Within HSEsol+SOC, the barium gold indium germanide BaAuInGe2 (space group I4mm) is found to have a N(E) within ~0.2 eV of EF of 0.276 states/eV per atom. Hf2S (space group P63/mmc) (+1.5% biaxial strain in the (0001) plane) was studied in GW (G₀W₀@PBEsol), where its N(E) within ~0.2 eV of EF equals 0.345 states/eV per atom. Within HSE03, B2Ir2LaN (space group I4/mmm) (+1.6% [001] uniaxial strain, lateral dimensions fixed) is found to have a N(E) within ~0.2 eV of EF of 0.120 states/eV per atom, a ΔE vs. the undeformed cell of 3.656 meV per atom and an applied uniaxial stress (σ > 0 for tension) of 5.829 GPa. the Rh-Al-Sn compound Rh2Al2Sn (space group P-3m1) was studied in DFT-r2SCAN, where its N(E) within ~0.2 eV of EF equals 0.396 states/eV per atom. AlIn3N3Sb (space group P3m1) was studied in DFT-r2SCAN, where its N(E) within ~0.2 eV of EF equals 0.093 states/eV per atom. Within DFT-PBEsol, the lanthanum palladium silicide LaPdSi (space group I4_1md) (under uniaxial strain of +0.75% in the [110] direction) is found to have a N(E) within ~0.2 eV of EF of 0.624 states/eV per atom, a ΔE vs. the undeformed cell of 0.322 meV per atom and an applied uniaxial stress (σ > 0 for tension) of 0.656 GPa. Within DFT-PBEsol, V5Al (space group Cmmm) is found to have a N(E) within ~0.2 eV of EF of 0.982 states/eV per atom. Within DFT-HSE06, MoPdZn2 (space group P4/mmm) (on the lattice of NbPdZn2) is found to have a N(E) within ~0.2 eV of EF of 0.441 states/eV per atom and a ⟨vF⟩ of 5.503 10⁵ m/s. Within DFT-PBEsol, ordered Ba2Sb0.5P0.5 (space group P4/mmm) is found to have a N(E) within ~0.2 eV of EF of 0.717 states/eV per atom, an arithmetic mean of the Voigt and Reuss shear moduli of 10.96 GPa, a VRH Young's modulus of 29.17 GPa, a c11 of 45.43 GPa, a c12 of 25.11 GPa and a c13 of 15.85 GPa. Within DFT-HSE06, the zirconium carbide ZrC2 (space group P6/mmm) is found to have a N(E) within ~0.2 eV of EF of 0.249 states/eV per atom and a ⟨vF⟩ of 9.746 10⁵ m/s. ordered PtSi0.75Ge0.25 (space group Pm) (under uniaxial strain of -2% in the [001] direction) was studied in TASK, where its N(E) within ~0.2 eV of EF equals 0.211 states/eV per atom. Al3As2GaN2 (space group Amm2) was studied in DFT-PBEsol, where its N(E) within ~0.2 eV of EF equals 0.188 states/eV per atom. Within DFT-HSE06, the cobalt zirconium germanide Co2ZrGe2 (space group I4/mmm) (under biaxial strain of +1.6% in the (110) plane) is found to have a N(E) within ~0.2 eV of EF of 0.338 states/eV per atom, a ΔE vs. the undeformed cell of 8.538 meV per atom and a direction-averaged in-plane stress σip (positive for tension) of 5.775 GPa. La2AsTe (space group P4/mmm) (on the lattice of La2AsSe) was studied in DFT-r2SCAN, where its N(E) within ~0.2 eV of EF equals 0.360 states/eV per atom and its ⟨vF⟩ equals 7.286 10⁵ m/s. Within vdW-DF-cx, BiCuOTe (space group P4/nmm) (under uniaxial strain of +1.5% in the [100] direction) is found to have a N(E) within ~0.2 eV of EF of 0.109 states/eV per atom. Within WC, the magnesium tin sulfide MgSn2S3 (space group P-3m1) is found to have a N(E) within ~0.2 eV of EF of 0.037 states/eV per atom.